Calculated properties

TiSi₇C₈ (space group P3m1, trigonal) ((0001)-plane biaxial strain: -4.5%) was studied in DFT (LDA), where its volume equals 9.7 Å³/atom.